DFT results

CsCuZrTe2S (space group Cmcm) by r2SCAN+rVV10 -> formation energy per atom -1.13 eV/atom